| Compound | Space group | System | Theory | Result |
|---|---|---|---|---|
| AgAu8InLa2 | P-4m2 | 2/2 SL | DFT (PBEsol) | E_f -0.48 eV per atom |
| InPd3 | Pm-3m | - | DFT (PBEsol) | DOS within ~0.4 eV of EF 0.768 states/eV per atom |
| Co3Al | Fm-3m | - | DFT (r2SCAN) | cell volume per atom 11.3 A^3/atom |
| K2O6TiZr | P2/m | 2/2 SL | MACE-MPA-0 (machine-learned potential) | E_f -2.49 eV per atom |